Computed values

hybrid DFT (HSE06) gives Ca₂CrN₃ in P1̄, No. 2 a computed bandgap energy of 2.05 eV.
DFT-PBEsol predicts that a neutral Ti vacancy defect (VTi) (site 2 of 3) in Ti₅Te in Cmmm, No. 65 (36 atoms/cell) has a DOS within ~0.4 eV of EF of 1.331 states/eV per atom.
r2SCAN+rVV10 gives Pt₆Pd₂Cu in P6̄m2, No. 187 a DOS within ~0.4 eV of EF of 1.210 states/eV per atom.
vdW-DF-C09 gives a (110) film of MnFeAl2 (about 8 Å thick) a DOS within ~0.2 eV of EF of 0.704 states/eV per atom, a spin polarisation near the Fermi level of -41.09 % and a max. atomic spin moment ms of 2.885 μB.
hybrid DFT (HSE06) gives GaAl₄NAs₄ in Cm, No. 8 a computed widest gap in the density of states around EF of 1.246 eV and a computed ε(lowest unoccupied) − ε(highest occupied) of 1.246 eV.
PET-OMat-S (machine-learned potential) gives a (010)-oriented Ba₂MnB₂O₆ surface in C2/m, No. 12 (8.0 Å thick layer) (remark: not the ground state) an E_surf of 0.73 J/m^2.
DFT (r2SCAN) gives a (112̄0) surface slab of CaNiSi₂ (slab thickness of about 8 Å, indexed in the ordered cell, Ca atoms nearest the surface replaced with Ba) a work function of 2.56 eV.
mTASK gives substitutional Lu on the Y site (LuY) (8-fold site) in Y₅Ge₃O in P6₃/mcm, No. 193 (1 out of 20) a DOS within ~0.4 eV of EF of 0.324 states/eV per atom.
hybrid DFT (HSE06) gives a (101̄0)-oriented Sc₃Pd₂Cu surface in P3̄m1, No. 164 (8.0 Å thick layer) a work function of 3.40 eV.
PET-MAD-S 1.6 (machine-learned potential) gives a neutral Nb-on-Hf antisite in Hf2NbAl in Cmcm (32-atom cell, from the pure elements) a defect formation enthalpy ΔHf of 0.08 eV.
hybrid DFT (HSE06) gives Rb₂KRhCl₆ in P3̄m1, No. 164 an a of 7.194 Å and a lattice constant c of 7.632 Å.
HISS predicts that a (010)-oriented Cr₄N surface in Fdd2, No. 43 (9.2 Å thick layer) (remark: doubtful: it includes the strain energy of another functional's geometry) has an E_surf of 2.42 J/m^2.
DFT (r2SCAN) predicts that the (10-10) surface of In2S3 in R-3c (3.8 Å film) has a VBM depth below vacuum of 6.61 eV.
PBEsol+DMFT predicts that Sc substituting for Hf in Hf2MnPd9 in P4/mmm (1 in 4) has a largest screened d-shell local moment in the paramagnetic phase of 4.119 μB and a maximum instantaneous local moment of a d shell of 4.192 μB.
SCAN gives substitutional Nb on the Ti site (NbTi) in titanium(II) chloride in Fmm2, No. 42 (1 out of 12) (remark: doubtful: it includes the strain energy of another functional's geometry) a substitution energy of 2.23 eV.
hybrid DFT (HSE06) predicts that a (110)-oriented Sc₂IrAl surface in P4/mmm, No. 123 (9.3 Å thick layer) (remark: doubtful: it includes the strain energy of another functional's geometry) has an E_surf of 1.54 J/m^2.
DFT (r2SCAN) gives substitutional Zr on the Sr site (ZrSr) (8-fold site) in Sr₅In₃ in Fmmm, No. 69 (1 out of 20) an a of 12.32 Å, a unit cell dimension b of 12.38 Å, a lattice constant c of 16.20 Å, an average distance from the dopant site to its 8 nearest neighbors of 3.426 Å and a volume change per atom of -2.955 %.
HSE03 gives a (101̄1)-oriented Mo₃N₂ surface in R3̄c, No. 167 (6.2 Å thick layer) a work function of 4.07 eV.
DFT-PBEsol predicts that the (001) surface of Ba2PbF6 in Immm (19.2 Å film) has an electron affinity χ of 0.60 eV.
DFT (r2SCAN) gives the (010) surface of YSc2PtGa3Ge2 in Amm2 (5.9 Å film) (remark: doubtful) a work function of 3.64 eV.
SevenNet-l3i5 (machine-learned potential) predicts that a neutral Rh vacancy in LiZrRhSn in F-43m (32-atom cell, from the pure elements) has a defect formation enthalpy ΔHf of 2.56 eV.
DFT (LDA) gives a neutral As-on-Sb antisite (AsSb) in In₄As₃Sb in P1, No. 1 (vs. pure elements, 32 atoms/cell) (remark: doubtful: it includes the strain energy of another functional's geometry) a defect formation enthalpy ΔHf of -0.13 eV.
HISS gives a (112̄0)-oriented Pb₅Se₂Te₃ surface in R3̄m, No. 166 (8.9 Å thick layer) a VBM depth below vacuum of 5.22 eV.
CAM-B3LYP gives a neutral N vacancy defect (VN) (site 3 of 3) in SrLa₂P₂N₆ in P1̄, No. 2 (33 atoms/cell) (remark: doubtful) a computed widest gap in the density of states around EF of 3.130 eV.